Ta substituting for Ti in Li2TiTeO6 [R3] (1 in 4) was studied in DFT-PBEsol, where its substitution energy E_sub equals 0.52 eV. A neutral O(i) center in PdAu [C2/m, monoclinic] (36-atom cell, Pd-rich) was studied in DFT (r2SCAN), where its defect formation enthalpy ΔHf equals 1.16 eV. the RhAg2F8(100) surface [C2/m, monoclinic] (9.6 Å film) was studied in HISS, where its magnetic moment equals 0.27 μB per atom. the La3RuTe(010) surface [C2/m, monoclinic] (4.3 Å film) was studied in hybrid DFT (HSE06) (remark: doubtful: it includes the strain energy of another functional's geometry), where its specific surface energy equals 0.66 J/m². the PbO(010) surface [P2_12_12_1, orthorhombic] (8.2 Å film) was studied in DFT-PBEsol, where its valence band maximum below the vacuum level equals 4.48 eV. the CaZnTeO5(010) surface [C2/c, monoclinic] (9.2 Å film) was studied in DFT (r2SCAN), where its valence band maximum below the vacuum level equals 6.42 eV. Au4GaSnSb2 [I4/mmm, tetragonal] was studied in PET-MAD-S 1.6 (machine-learned potential) (remark: without LO-TO splitting), where its highest-frequency Γ mode without LO–TO splitting equals 158 cm^-1. Ti6Sn2Pt [P-62m, hexagonal] was studied in DFT (r2SCAN), where its average volume per atom equals 18.1 Å³ per atom. Within HISS, a 2D form of SiS [Cmc2_1, orthorhombic] (4 layers) (remark: doubtful: the cells may differ in a second way, such as a distortion that only some of them made, so their differences needn't come from the stated change) is found to have a calculated Eg^dir of 1.174 eV. Within DSH, ordered In0.25Ga0.75Te0.5Se0.5 [R3m, rhombohedral] is found to have a calculated widest band gap in the vicinity of the Fermi level of 1.169 eV and a calculated energy of the lowest unoccupied state relative to the highest occupied state of 1.169 eV. Within r2SCAN+rVV10, the (11-20) surface of CsScMnBr6 [P312] (6.8 Å film) is found to have a max. atomic spin moment ms of 4.464 μ_B. A neutral Pd vacancy in Mg3YPd4 [P4/mmm] (32-atom cell, from the pure elements) was studied in MACE-MPA-0 (machine-learned potential), where its defect formation enthalpy ΔHf equals 1.56 eV. Within DFT (LDA), the Ni3AgSn2Sb(010) surface [Cm, monoclinic] (4.1 Å film) is found to have a density of states within about 0.2 eV of the Fermi energy of 0.740 states/eV per atom. A neutral Li(i) center in TaW2SnS8 [Imm2, orthorhombic] (24-atom cell, from the pure elements) was studied in r2SCAN+rVV10+SOC (remark: doubtful: it includes the strain energy of another functional's geometry), where its defect formation enthalpy ΔHf equals -1.75 eV. Within r2SCAN+SOC, a F(B) center in AlB2-type ScB2 (1 in 16) is found to have a substitution energy E_sub of -0.16 eV. A neutral Mn(S) center in MnS2O6F2 [P-3, trigonal] (33-atom cell, from the pure elements) was studied in DFT (r2SCAN) (remark: doubtful: it includes the strain energy of another functional's geometry), where its defect formation enthalpy ΔHf equals 0.49 eV. Within HSE03, the Ru5Ni2(11-20) surface [R-3m, rhombohedral] (5.3 Å film) (remark: doubtful: it includes the strain energy of another functional's geometry) is found to have a specific surface energy of 2.76 J/m². Ir substituting for Y in M'-YTaO4 [P2/c] (1 in 4) was studied in hybrid DFT (HSE06), where its substitution energy E_sub equals 9.41 eV. Within r2SCAN+rVV10, a Bi(Mo) center (site 1 of 2) in Mo2VSnS8 [P3m1, trigonal] (1 in 6) is found to have a density of states within about 0.4 eV of the Fermi energy of 0.209 states/eV per atom, a spin polarisation near the Fermi level of 9.27 % and a max. atomic spin moment ms of 1.132 μ_B. A neutral Cu-on-Al antisite (next to 3 Cu) in Y3CuAl3 [P-1] (28-atom cell, from the pure elements) was studied in DFT-PBEsol, where its defect formation enthalpy ΔHf equals 0.81 eV. Within rev-vdW-DF2, YCo4Sn2Ge4 [I-42m] (remark: doubtful: it includes the strain energy of another functional's geometry) is found to have an E_f of -0.38 eV atom⁻¹. Within optB88-vdW, an In(V) center (site 1 of 2) in V4GaSiN2 [P-6m2, hexagonal] (1 in 16) is found to have a density of states within about 0.4 eV of the Fermi energy of 0.737 states/eV per atom. A neutral Vac(Ga) center (next to 2 As, 1 P and 1 Sb) in ordered GaP0.25As0.5Sb0.25 [Amm2, orthorhombic] (32-atom cell, from the pure elements) was studied in hybrid DFT (HSE06) (remark: doubtful: it includes the strain energy of another functional's geometry), where its defect formation enthalpy ΔHf equals 3.21 eV. La2Cu3PtGe4 [P-4m2, tetragonal] was studied in HSE12s, where its density of states within about 0.4 eV of the Fermi energy equals 0.341 states/eV per atom. Within hybrid DFT (HSE06), CsAuTeSe2 [C2/c] is found to have a calculated widest band gap in the vicinity of the Fermi level of 1.819 eV and a calculated energy of the lowest unoccupied state relative to the highest occupied state of 1.819 eV. Within HISS, Cl substituting for Se (site 4 of 4) in Se2F [P1] (4.17% Cl) (remark: doubtful) is found to have a calculated widest band gap in the vicinity of the Fermi level of 1.205 eV. Within hybrid DFT (HSE06), Ti substituting for Sn in a sheet of HfZrSnS6 (1 in 4) is found to have a valence band maximum below the vacuum level of 7.21 eV. Pt substituting for Os in NpOs2Si2 [I4/mmm] (1 in 10) was studied in DFT (r2SCAN), where its density of states within about 0.4 eV of the Fermi energy equals 0.570 states/eV per atom, its spin polarisation near the Fermi level equals 23.45 %, its net spin magnetisation per cell equals 18.7 μ_B and its max. atomic spin moment ms equals 3.590 μ_B. Within OFR2, a Mo(Nb) center in monoclinic InNbO4 (1 in 4) (remark: doubtful: it includes the strain energy of another functional's geometry) is found to have a substitution energy E_sub of 3.22 eV. Within PET-OMat-S (machine-learned potential), BaAg2Al2 [P4/nmm, tetragonal] is found to have a bulk modulus B of 49 GPa. A neutral Mn(Zn) center in ZnMnSiO5 [P-1, triclinic] (32-atom cell, from the pure elements) was studied in DFT-PBEsol (remark: not the ground state), where its defect formation enthalpy ΔHf equals 0.20 eV. HfZr2NbN4 [P4/mmm] was studied in PET-OMat-S (machine-learned potential), where its VRH shear modulus G equals 126.0 GPa, its Young's modulus (Voigt–Reuss–Hill average) equals 324.0 GPa, its elastic constant C11 equals 418.5 GPa, its elastic constant C12 equals 228.8 GPa, its elastic constant C13 equals 110.6 GPa and its elastic constant C33 equals 529.3 GPa.